Relaxed structures from a DFT study of these cases:
- C on O's site with added H near the interface of amorphous HfO2 on amorphous InGa3Zn2O8
- C on O's site near the interface of amorphous HfO2 on amorphous InGa3Zn2O8

They can include metastable forms and reference structures, such as a clean host or a free molecule. Learned potentials proposed many of the starting structures, and made any amorphous part.

A periodic cell (CGa30Hf40In10O159Zn20, charge +4), relaxed in r2SCAN:
260
Lattice="11 0 0 0 11 0 0 0 25.96" pbc="T T T"
Ga 0.885 4.934 0.152
O 0.643 1.452 0.501
Ga 1.832 9.425 0.584
O 4.399 10.976 0.661
O 4.545 5.767 0.78
Zn 4.853 1.88 0.946
O 10.292 5.891 0.947
O 0.525 8.146 0.879
O 3.454 8.495 0.938
In 9.741 2.474 1.081
O 7.741 10.001 1.313
O 1.846 5.633 1.629
Zn 7.319 0.87 1.743
O 7.228 5.878 1.711
Zn 7.132 8.001 1.756
In 9.818 9.856 1.87
Zn 5.728 4.594 2.032
O 1.048 10.412 1.994
O 3.206 2.003 2.087
Ga 4.545 9.817 2.132
Ga 1.433 1.343 2.215
O 6.233 2.656 2.162
Zn 2.671 3.876 2.248
Ga 0.517 6.856 2.295
O 9.072 7.848 2.36
O 9.394 0.905 2.509
Ga 8.944 5.603 2.529
In 3.494 6.822 2.456
O 0.813 3.168 2.627
O 8.95 3.721 2.568
O 5.298 8.124 2.833
O 5.81 0.108 3.027
O 4.095 4.772 3.3
O 1.728 7.894 3.259
O 3.374 10.257 3.506
Zn 7.553 2.919 3.63
O 10.617 5.854 3.571
Zn 4.13 1.132 3.662
Ga 1.543 9.732 3.76
O 1.161 0.798 4.111
Ga 0.272 4.199 4.075
O 10.285 9.696 4.132
O 8.201 6.058 4.277
In 9.03 7.973 4.496
Ga 6.733 10.69 4.539
In 10.065 0.887 4.551
O 3.674 6.87 4.737
Ga 5.516 7.862 4.684
O 7.106 8.931 4.758
O 7.984 1.065 4.942
O 3.652 2.244 5.125
Ga 3.508 4.984 5.067
O 10.248 3.113 5.186
O 6.662 3.6 5.164
O 1.675 4.752 5.223
Ga 7.346 5.204 5.616
O 1.634 9.354 5.633
O 6.04 6.476 5.775
Ga 2.725 7.945 5.892
In 1.968 1.355 5.965
O 5.829 0.271 6.053
Zn 5.069 2.957 6.169
O 4.513 8.697 6.266
O 9.595 7.953 6.531
Zn 10.906 9.386 6.508
O 10.836 0.429 6.607
Ga 7.417 1.27 6.748
O 3.974 4.566 6.862
Ga 10.395 3.342 7.003
Ga 4.68 10.335 7.115
Zn 1.551 5.119 7.185
O 1.187 2.793 7.267
O 8.172 5.197 7.32
O 2.02 7.043 7.335
O 3.035 0.145 7.351
Zn 5.431 7.242 7.352
O 6.224 2.385 7.604
O 8.261 10.775 7.605
O 9.01 2.297 7.65
Ga 8.824 6.877 7.772
O 10.78 4.81 8.118
Ga 9.861 0.562 8.227
O 7.169 7.695 8.388
O 0.213 9.774 8.618
Ga 7.426 9.54 8.665
O 5.676 10.164 8.714
Ga 2.026 10.323 8.684
In 7.614 3.602 8.819
Ga 4.185 4.603 8.783
O 4.441 6.712 8.843
Zn 1.814 2.534 9
Ga 2.627 7.225 9.095
O 3.793 2.796 9.23
O 3.279 9.079 9.183
Zn 5.368 1.536 9.265
O 9.726 7.02 9.416
O 5.968 4.723 9.489
O 2.483 5.296 9.49
O 1.898 0.674 9.894
Ga 10.278 5.306 9.856
O 9.852 0.993 10.048
O 7.103 1.924 9.958
Ga 10.623 8.604 10.015
O 8.737 9.445 10.018
In 6.092 6.69 10.124
O 1.296 7.699 10.341
Ga 4.547 9.755 10.444
O 8.87 4.24 10.484
O 4.691 0.521 10.809
O 1.189 3.05 10.752
Zn 0.433 0.305 11.031
Ga 8.226 1.085 11.024
O 6.12 8.66 11.063
Ga 1.954 4.776 11.243
In 3.21 1.883 11.269
O 0.141 5.303 11.481
Ga 7.891 9.143 11.631
O 5.003 6.412 11.842
O 0.152 9.432 11.776
O 3.462 3.885 11.865
In 10.412 3.014 12.011
O 3.54 9.077 12.014
Ga 1.767 8.216 12.121
O 7.459 10.813 12.193
Zn 7.91 4.082 12.313
O 8.416 2.136 12.531
Ga 4.749 4.84 12.643
O 0.011 1.118 12.708
C 8.673 7.649 12.717
O 2.083 6.403 12.753
Zn 5.238 8.043 12.823
O 9.859 7.365 13.042
O 2.732 0.982 13.05
O 6.25 3.942 13.136
O 7.673 6.983 13.162
O 1.01 3.674 13.417
Zn 10.429 10.354 13.437
O 9.44 4.392 13.567
Zn 3.217 10.203 13.617
Hf 0.223 5.516 13.688
Hf 7.235 0.886 14.066
O 1.898 8.574 14.095
Hf 1.369 1.838 14.26
O 4.288 5.195 14.467
O 8.821 10.694 14.536
Hf 3.12 6.926 14.701
O 4.931 8.006 14.691
O 5.444 1.916 14.85
Zn 8.367 6.453 14.944
O 0.485 10.93 15.119
Hf 5.665 3.9 15.19
O 1.587 5.699 15.219
O 6.13 10.526 15.195
O 10.64 2.318 15.299
O 8.104 2.099 15.412
O 10.128 5.737 15.532
O 3.16 10.545 15.499
O 7.313 4.97 15.628
O 2.593 2.527 15.657
Hf 9.291 3.818 15.825
Hf 9.702 0.747 16.051
O 8.001 7.901 16.083
Hf 1.451 9.46 16.233
Hf 4.666 0.639 16.298
Hf 6.183 8.769 16.35
O 2.678 7.665 16.565
O 10.968 7.993 16.698
Hf 0.73 6.127 17.041
O 0.137 3.965 17.076
O 5.405 3.962 17.16
Hf 2.011 3.055 17.444
O 10.223 10.315 17.44
O 5.512 7.155 17.47
O 4.855 9.774 17.578
O 6.089 1.164 17.658
O 8.557 4.265 17.654
O 9.536 1.812 17.826
Hf 9.152 8.458 17.752
O 3.614 1.782 17.933
Hf 6.881 5.556 17.859
O 7.482 9.659 17.855
O 2.199 10.008 17.935
O 2.312 4.986 17.982
Hf 3.684 8.098 18.416
O 1.091 1.621 18.517
O 8.259 6.818 18.665
Hf 5.38 2.774 18.874
Hf 10.118 3.618 18.914
O 10.802 5.739 18.871
O 1.718 7.556 19.034
Hf 10.268 0.43 19.181
Hf 6.622 10.994 19.284
Hf 2.8 0.409 19.383
O 6.229 4.692 19.505
O 10.158 8.401 19.542
O 3.918 6.463 19.658
O 7.062 2.075 19.834
Hf 1.849 5.671 19.939
O 4.767 0.933 20.02
O 3.506 9.44 20.041
O 8.541 10.783 20.074
O 0.907 3.841 20.184
O 0.888 10.738 20.212
O 8.944 4.509 20.267
O 10.02 2.062 20.42
O 4.241 3.447 20.434
Hf 9.501 6.489 20.456
Hf 0.94 8.75 20.566
O 6.264 9.783 20.929
O 2.447 1.579 21.115
Hf 4.782 5.345 21.208
Hf 7.635 3.324 21.317
O 0.442 6.752 21.288
O 8.117 7.692 21.323
Hf 0.663 2.305 21.549
O 2.72 5.622 21.753
Hf 8.2 9.642 21.812
Hf 4.477 9.07 21.876
Hf 4.272 2.03 22.035
O 6.666 4.942 22.034
O 5.344 7.203 22.027
O 10.35 9.437 21.962
O 2.362 8.45 22.088
O 6.275 2.186 22.51
O 9.166 5.724 22.48
O 4.303 10.986 22.539
O 8.772 2.829 22.91
O 4.274 3.998 22.909
Hf 7.281 6.72 22.971
O 0.581 3.504 23.132
Hf 1.709 6.805 23.099
O 0.49 0.974 23.254
O 7.211 8.768 23.457
O 8.743 10.787 23.479
Hf 9.733 4.382 23.844
Hf 10.729 10.186 23.764
O 3.228 1.757 24.039
O 0.461 8.264 24.023
O 4.275 8.941 24.037
Hf 7.163 2.238 24.41
O 3.145 6.365 24.432
O 0.343 5.837 24.489
O 5.824 5.988 24.5
Hf 3.987 10.887 24.574
O 6.132 0.355 24.678
Hf 1.332 2.186 24.726
O 8.501 6.702 24.742
Hf 4.197 4.506 24.792
O 8.101 3.982 25.03
O 1.945 10.434 25.023
Hf 7.547 9.986 25.138
O 5.494 3.044 25.408
Hf 10.237 7.413 25.402
Hf 4.668 7.492 25.389
O 10.729 3.539 25.534
O 9.652 9.463 25.498
O 2.388 3.844 25.574
Zn 7.286 5.533 25.804
O 8.248 1.333 25.907
O 6.33 8.422 25.946

A periodic cell (CGa30Hf40In10O159Zn20, charge +2), relaxed in r2SCAN:
260
Lattice="11 0 0 0 11 0 0 0 25.96" pbc="T T T"
Ga 0.874 4.836 0.206
O 0.63 1.318 0.361
Ga 1.819 9.342 0.545
O 4.516 5.729 0.725
O 4.297 10.987 0.653
O 0.589 7.998 0.784
O 3.466 8.456 0.906
Zn 4.758 1.889 0.988
O 10.263 5.817 0.952
In 9.717 2.444 1.073
O 7.679 9.966 1.317
Zn 7.263 0.851 1.714
O 1.825 5.504 1.694
O 7.177 5.867 1.687
Zn 7.091 7.968 1.773
In 9.774 9.831 1.82
O 1.013 10.35 1.918
Ga 1.386 1.29 2.115
O 6.208 2.623 2.132
Zn 5.701 4.582 2.073
Ga 4.505 9.775 2.09
O 3.142 2.024 2.171
Ga 0.489 6.774 2.274
O 9.06 7.804 2.308
O 0.567 3.031 2.357
In 3.45 6.784 2.447
O 9.325 0.866 2.455
Ga 8.886 5.598 2.502
O 8.879 3.713 2.556
Zn 2.624 3.837 2.691
O 5.237 8.081 2.845
O 5.755 0.06 3.004
O 1.675 7.861 3.174
O 4.225 4.922 3.37
O 3.322 10.158 3.454
Zn 7.53 2.842 3.623
O 10.559 5.801 3.564
Zn 4.019 0.999 3.697
Ga 1.481 9.674 3.719
Ga 0.138 4.067 3.856
O 1.152 0.761 4.05
O 10.298 9.653 3.998
O 8.124 6.087 4.228
In 10.062 0.816 4.478
O 1.865 4.278 4.542
In 9.064 7.952 4.475
Ga 6.731 10.651 4.487
Ga 5.446 7.889 4.694
O 7.103 8.889 4.708
O 7.983 1.021 4.899
O 3.452 6.943 4.86
O 10.212 2.979 5.019
O 6.57 3.545 5.105
Ga 3.408 5.095 5.126
O 3.644 1.933 5.273
Ga 7.173 5.202 5.467
O 1.646 9.416 5.607
O 5.855 6.434 5.707
O 5.885 0.225 6.028
In 1.889 1.172 6.033
Zn 4.991 2.922 6.141
Ga 2.765 8.086 6.106
O 4.582 8.716 6.334
O 10.764 0.331 6.531
O 9.728 7.911 6.465
Ga 7.418 1.2 6.724
Zn 0.009 9.336 6.655
Ga 10.421 3.417 6.778
O 3.966 4.538 6.8
O 7.963 5.205 7.152
Ga 4.803 10.362 7.187
O 0.983 2.588 7.329
O 10.532 5.147 7.335
Zn 5.64 7.254 7.389
O 3.119 0.044 7.461
O 9.005 2.391 7.543
O 6.221 2.334 7.575
Ga 9.14 6.59 7.611
O 2.048 7.463 7.694
O 8.255 10.817 7.72
Ga 9.859 0.711 8.13
Zn 0.938 5.928 8.237
O 7.424 7.561 8.26
In 7.547 3.755 8.567
O 0.516 9.821 8.608
Ga 4.046 4.686 8.691
Ga 7.548 9.364 8.75
O 5.811 10.106 8.722
O 4.537 6.758 8.871
Ga 2.28 10.364 8.943
Zn 1.683 2.606 9.04
O 3.645 2.89 9.177
O 10.166 6.941 9.233
Zn 5.379 1.833 9.255
O 5.781 4.61 9.378
Ga 2.882 7.448 9.416
O 2.369 5.478 9.554
O 3.465 9.208 9.747
Ga 10.795 8.682 9.871
O 9.055 9.437 9.904
O 1.939 0.782 10.009
O 9.896 1.081 9.955
O 7.191 2.329 10.088
In 6.342 6.536 10.098
O 8.128 5.116 10.375
O 1.341 7.777 10.553
Ga 5.061 9.883 10.617
O 4.866 0.735 10.714
O 6.673 8.631 10.662
O 1.115 3.128 10.806
Ga 8.309 1.153 10.927
Ga 9.529 6.214 10.901
Zn 0.42 0.406 11.057
In 3.269 1.964 11.26
Ga 1.81 4.836 11.311
Zn 7.363 3.735 11.607
Ga 8.28 9.154 11.593
O 10.896 5.21 11.669
O 3.438 4.002 11.768
O 5.176 6.537 11.84
O 0.087 9.569 11.807
O 7.663 10.849 12.101
In 10.408 3.106 12.212
O 8.472 2.287 12.391
C 9.053 7.519 12.403
Ga 1.14 8.049 12.407
O 4.836 9.46 12.412
Ga 4.714 4.959 12.559
O 10.988 1.156 12.774
O 1.994 6.301 12.778
O 2.794 0.922 12.991
O 6.177 3.96 13.017
Zn 5.857 7.928 13.036
O 7.914 7.09 13.136
O 10.28 7.423 13.217
O 1.144 3.632 13.509
Zn 10.367 10.366 13.451
Zn 3.57 10.197 13.566
O 9.582 4.314 13.841
Hf 0.249 5.489 13.889
O 2.086 8.591 13.966
Hf 7.245 0.801 14.088
Hf 1.444 1.761 14.215
O 4.307 5.212 14.411
O 8.824 10.646 14.591
Hf 3.228 6.953 14.691
O 5.532 1.968 14.768
O 5.059 7.886 14.834
Zn 8.452 6.558 14.888
Hf 5.763 3.973 15.084
O 0.52 10.87 15.102
O 8.206 2.064 15.347
O 1.684 5.738 15.337
O 6.125 10.579 15.258
O 10.848 2.289 15.475
O 3.308 10.478 15.471
O 2.799 2.281 15.643
O 7.371 5.031 15.588
O 10.146 5.824 15.691
Hf 9.333 3.817 15.857
Hf 9.756 0.746 16.07
O 7.942 7.889 16.143
Hf 4.556 0.881 16.214
Hf 1.573 9.469 16.186
Hf 6.156 8.819 16.443
O 2.786 7.719 16.554
O 0.04 8.074 16.693
O 5.433 3.92 17.057
O 0.103 4.029 17.109
Hf 0.753 6.2 17.115
Hf 1.92 3.016 17.323
O 5.497 7.154 17.545
O 10.143 10.34 17.481
O 5.981 1.17 17.623
O 8.52 4.261 17.665
Hf 9.158 8.462 17.734
O 9.499 1.822 17.832
Hf 6.89 5.577 17.828
O 4.913 9.727 17.851
O 7.501 9.673 17.882
O 2.166 10.122 17.883
O 3.551 1.858 17.978
O 2.304 4.874 18.03
O 1.036 1.704 18.533
Hf 3.712 8.056 18.451
O 8.264 6.821 18.663
Hf 5.336 2.808 18.841
Hf 10.084 3.624 18.926
O 10.784 5.734 18.895
O 1.691 7.497 18.954
Hf 10.145 0.418 19.216
Hf 6.482 10.939 19.249
Hf 2.732 0.451 19.385
O 6.139 4.728 19.44
O 10.166 8.403 19.526
O 3.877 6.46 19.712
O 6.984 2.059 19.802
O 4.691 0.907 20.023
Hf 1.821 5.622 19.957
O 3.298 9.412 20.077
O 8.437 10.781 20.095
O 8.871 4.51 20.245
O 0.813 10.758 20.183
O 0.804 3.861 20.263
O 9.906 2.07 20.442
O 4.229 3.428 20.445
Hf 9.489 6.483 20.446
Hf 0.974 8.751 20.532
O 6.187 9.736 20.933
O 2.389 1.603 21.121
Hf 4.769 5.306 21.222
Hf 7.638 3.248 21.306
O 0.444 6.763 21.256
O 8.085 7.675 21.299
Hf 0.582 2.285 21.551
O 2.683 5.567 21.769
Hf 8.159 9.615 21.807
Hf 4.405 9.028 21.879
O 10.32 9.447 21.927
Hf 4.236 2.001 22.027
O 6.668 4.888 21.998
O 5.332 7.17 22.027
O 2.314 8.413 22.135
O 9.175 5.702 22.438
O 6.25 2.128 22.495
O 4.234 10.948 22.515
O 8.723 2.817 22.944
O 4.27 3.966 22.914
Hf 7.275 6.671 22.944
O 0.492 3.488 23.116
Hf 1.651 6.747 23.102
O 0.46 0.929 23.217
O 7.259 8.693 23.486
O 8.718 10.748 23.483
Hf 10.704 10.141 23.751
Hf 9.659 4.398 23.893
O 3.183 1.706 24.014
O 0.335 8.183 23.956
O 4.303 8.911 24.01
Hf 7.111 2.188 24.412
O 3.127 6.356 24.405
O 0.333 5.779 24.525
O 5.818 5.952 24.462
Hf 3.932 10.848 24.556
O 6.08 0.295 24.663
Hf 1.28 2.183 24.668
O 8.52 6.496 24.705
Hf 4.156 4.475 24.806
O 1.924 10.272 24.937
O 8.053 3.892 25.093
Hf 7.518 9.964 25.147
O 5.432 2.987 25.399
Hf 4.665 7.447 25.36
Hf 10.203 7.35 25.403
O 10.688 3.487 25.518
O 2.343 3.815 25.485
O 9.626 9.403 25.517
Zn 7.211 5.458 25.801
O 8.209 1.245 25.873
O 6.325 8.374 25.94

A periodic cell (CGa30Hf40In10O159Zn20, charge +3, net moment 1 μB), relaxed in r2SCAN:
260
Lattice="11 0 0 0 11 0 0 0 25.96" pbc="T T T"
O 6.312 8.414 0.013
Ga 0.883 4.869 0.219
O 0.576 1.307 0.346
Ga 1.822 9.345 0.57
O 4.336 10.99 0.672
O 4.511 5.748 0.754
O 0.587 8.011 0.819
O 3.471 8.469 0.938
Zn 4.767 1.903 0.974
O 10.271 5.852 0.975
In 9.67 2.473 1.052
O 7.691 9.968 1.363
O 1.82 5.531 1.721
O 7.172 5.876 1.703
Zn 7.265 0.853 1.767
Zn 7.078 7.977 1.789
In 9.774 9.84 1.849
O 1.001 10.363 1.94
Ga 1.355 1.31 2.081
O 3.118 2.037 2.121
Zn 5.694 4.588 2.061
Ga 4.53 9.777 2.108
O 6.207 2.634 2.178
O 0.555 3.049 2.343
Ga 0.489 6.796 2.31
O 9.035 7.812 2.363
O 9.326 0.899 2.467
Ga 8.874 5.661 2.528
In 3.458 6.79 2.457
O 8.927 3.764 2.595
Zn 2.574 3.84 2.671
O 5.262 8.083 2.879
O 5.767 0.07 3.037
O 1.677 7.888 3.208
O 4.215 4.862 3.364
O 3.342 10.205 3.462
Zn 4.021 1.054 3.631
Zn 7.547 2.921 3.627
O 10.533 5.842 3.601
Ga 1.516 9.715 3.716
Ga 0.06 4.076 3.824
O 1.157 0.808 4.037
O 10.252 9.68 4.061
O 8.07 6.123 4.277
In 10.055 0.837 4.48
O 1.792 4.301 4.543
In 9.008 7.983 4.515
Ga 6.687 10.65 4.547
Ga 5.447 7.816 4.733
O 3.509 6.917 4.789
O 7.053 8.893 4.833
O 7.975 0.997 4.933
O 10.172 2.991 5.032
O 3.656 2.166 5.137
Ga 3.408 5.035 5.074
O 6.674 3.577 5.184
Ga 7.232 5.25 5.608
O 1.64 9.425 5.583
O 5.812 6.372 5.831
In 1.903 1.382 5.944
Zn 5.185 2.663 6.021
Ga 2.727 8.052 6.003
O 5.817 0.312 6.057
O 4.519 8.721 6.306
O 10.82 0.412 6.525
O 9.686 7.943 6.516
Zn 10.97 9.382 6.53
Ga 7.507 1.202 6.751
Ga 10.373 3.408 6.793
O 3.433 4.784 6.919
O 8.179 5.196 7.223
Ga 4.696 10.365 7.162
O 3.047 0.198 7.344
O 1.036 2.734 7.296
O 10.75 5.124 7.345
Zn 1.611 5.37 7.445
Zn 5.446 7.289 7.458
O 1.926 7.353 7.503
O 6.303 2.342 7.588
O 9.048 2.349 7.627
Ga 9.48 6.493 7.606
O 8.323 10.772 7.662
Ga 9.95 0.596 8.19
O 7.209 7.577 8.352
In 7.611 3.749 8.642
Ga 7.514 9.366 8.579
O 0.268 9.907 8.6
O 5.781 10.084 8.657
Ga 2.088 10.457 8.744
Ga 4.016 4.726 8.759
Zn 1.64 2.662 9.042
O 4.396 6.778 8.986
O 3.665 2.889 9.103
O 5.825 4.694 9.127
Zn 5.416 1.804 9.208
O 3.313 9.213 9.243
Ga 2.63 7.41 9.265
O 9.934 7.06 9.366
O 2.293 5.439 9.499
O 1.866 0.793 9.948
O 9.886 1.042 10.021
In 6.307 6.535 10.03
Ga 10.65 8.76 9.964
O 8.793 9.449 9.985
O 7.149 2.364 10.183
Ga 4.741 9.843 10.389
O 8.106 5.029 10.508
O 1.27 7.868 10.529
O 4.797 0.667 10.569
O 1.15 3.138 10.842
Ga 8.28 1.147 10.939
Ga 9.565 6.074 10.869
O 6.261 8.626 10.94
Zn 0.45 0.434 11.147
In 3.302 2.025 11.111
Ga 1.855 4.897 11.285
O 3.518 4.065 11.623
Ga 7.886 9.223 11.57
O 10.933 5.237 11.687
Zn 7.415 3.711 11.839
O 10.943 9.588 11.763
O 5.511 6.3 11.901
O 3.933 9.254 11.984
O 7.526 10.915 12.151
In 10.55 3.007 12.329
O 8.586 2.201 12.448
C 8.532 7.369 12.356
Ga 1.206 8.079 12.419
Ga 4.812 4.813 12.599
O 2.084 6.326 12.738
Zn 5.229 8.022 12.689
O 3.18 1.155 12.938
O 0.311 1.127 12.976
O 6.085 3.618 13.171
O 7.959 6.874 13.257
O 10.665 7.469 13.414
Zn 10.371 10.41 13.447
O 1.243 3.678 13.524
Zn 3.38 10.28 13.456
O 9.62 4.285 13.784
Hf 0.248 5.504 13.893
O 2.148 8.637 14.002
Hf 7.357 0.98 14.115
Hf 1.951 1.953 14.267
O 4.257 5.246 14.327
Hf 3.168 6.916 14.648
O 5 7.937 14.619
O 8.817 10.771 14.588
O 5.729 1.876 15.085
Zn 9.831 7.918 15.13
O 6.175 10.488 15.125
O 0.151 10.278 15.194
O 8.554 2.174 15.323
Hf 5.305 3.81 15.302
O 1.654 5.728 15.327
O 2.957 10.968 15.275
O 3.204 2.905 15.556
Hf 8.908 4.187 15.747
O 7.036 4.91 15.681
O 10.091 5.92 15.654
O 0.732 1.756 15.882
O 8.152 8.137 16.029
Hf 9.948 0.778 16.094
Hf 6.181 8.681 16.198
Hf 1.655 9.447 16.152
Hf 4.713 0.525 16.322
O 2.761 7.671 16.535
O 0.02 8.066 16.753
O 0.008 3.992 16.967
Hf 0.682 6.123 17.105
Hf 1.878 2.948 17.245
O 4.655 9.646 17.192
O 5.278 3.949 17.281
O 5.515 7.116 17.427
O 9.84 10.368 17.561
O 8.449 4.27 17.709
O 5.997 1.056 17.768
O 3.513 1.716 17.884
O 9.604 1.826 17.856
Hf 6.771 5.484 17.899
Hf 8.922 8.525 17.925
O 2.096 10.171 17.876
O 2.185 4.822 18.015
O 7.17 9.499 18.076
Hf 3.722 7.995 18.4
O 1.064 1.781 18.708
O 8.153 6.783 18.699
Hf 5.271 2.731 18.933
Hf 10.094 3.616 18.866
O 10.749 5.723 18.882
O 1.723 7.505 19
Hf 10.204 0.456 19.246
Hf 2.714 0.459 19.391
Hf 6.578 10.993 19.447
O 6.167 4.62 19.588
O 3.921 6.369 19.619
O 10.113 8.348 19.58
O 7.004 2.046 19.863
Hf 1.827 5.607 19.946
O 3.615 9.402 19.928
O 4.684 0.928 20.074
O 8.511 10.744 20.143
O 8.882 4.473 20.239
O 0.853 10.681 20.177
O 0.755 3.918 20.324
O 9.894 2.067 20.477
O 4.137 3.422 20.468
Hf 9.461 6.426 20.465
Hf 0.879 8.699 20.551
O 6.261 9.812 21.102
O 2.367 1.576 21.17
Hf 4.77 5.298 21.235
Hf 7.63 3.292 21.327
O 0.418 6.725 21.287
O 8.101 7.669 21.34
Hf 0.579 2.331 21.555
O 2.708 5.616 21.753
Hf 4.431 9.037 21.863
Hf 8.219 9.604 21.898
O 5.343 7.181 22.011
O 2.341 8.424 22.041
O 10.354 9.44 21.989
Hf 4.198 2.004 22.074
O 6.646 4.894 22.081
O 9.149 5.666 22.443
O 6.22 2.147 22.515
O 4.192 10.946 22.532
O 4.241 3.981 22.936
O 8.69 2.841 22.988
Hf 7.285 6.669 22.971
Hf 1.677 6.774 23.099
O 0.472 0.952 23.24
O 0.482 3.504 23.152
O 8.758 10.769 23.54
O 7.334 8.676 23.564
Hf 10.752 10.17 23.809
Hf 9.655 4.407 23.932
O 0.401 8.211 23.993
O 4.303 8.905 24.015
O 3.193 1.716 24.062
Hf 7.105 2.189 24.418
O 3.137 6.366 24.415
O 0.353 5.8 24.527
O 5.83 5.97 24.502
Hf 3.943 10.843 24.569
O 6.084 0.296 24.651
Hf 1.278 2.207 24.681
O 8.562 6.44 24.72
Hf 4.152 4.492 24.824
O 1.931 10.282 24.97
O 8.094 3.846 25.195
Hf 7.536 9.994 25.193
O 5.445 3.013 25.421
Hf 10.227 7.359 25.407
Hf 4.673 7.464 25.377
O 10.708 3.516 25.548
O 2.35 3.834 25.518
O 9.647 9.405 25.556
Zn 7.229 5.438 25.819
O 8.177 1.219 25.903
